Calculated properties

* rhombohedral LuFrSe2 in R-3m, No. 166: HISS calculated bandgap energy 2.97 eV